Calculated properties

bare Ta(110), ordered monolayer of the amine C18H39N (R-NH2 → RNH2*, R = octadecyl), 3.72 molecules per nm², 2 per cell by optB88-vdW on rev-vdW-DF2 geometries (remark: this kind of calculation missed its lab check; such changes were mostly too negative; noisy by about 0.05 eV) -> coating-induced work function change -2.57 eV